DFT results

- Pb2Cd2SSe3 (Cm): GGA-PBEsol mean distance from the Cd site to its 5 nearest neighbours 2.793 Å